First-principles data

When a chlorine-on-oxygen substitution (Cl(O)) in yavapaiite-type BaSnP2O8 (4i, frac. coords. 0.31 0 0.88, growth conditions minimizing the defect's E_form) is calculated with r²SCAN with HSE06 band edges, the formation energy with Fermi level at valence band top (charge +1) is -2.08 eV, the formation energy with Fermi level at valence band top (charge 0) is 2.45 eV and the formation energy with Fermi level at valence band top (charge -1) is 6.46 eV. We ran r²SCAN with HSE06 band edges on an oxygen-on-fluorine antisite defect (O(F)) in Ag2ZrSe2O6F2 (space group #64) (8f site at (0, 0.09, 0.12), in equilibrium with the host's decomposition products) (remark: further charges may be stable) and found that its formation energy with Fermi level at valence band top (charge -1) is 2.51 eV.